DFT results

LiCuO2 in C2/m by r2SCAN+U, harmonic => r²SCAN+U mean phonon frequency ⟨ω⟩ 372 1/cm, phonon zero-point energy EZP from r2SCAN with a Hubbard U correction 69.2 meV/atom, upper limit of the r²SCAN+U phonon spectrum 722 1/cm, CV/V (r2SCAN+U, harmonic, T = 298 K) 3.37 MJ/(m³·K)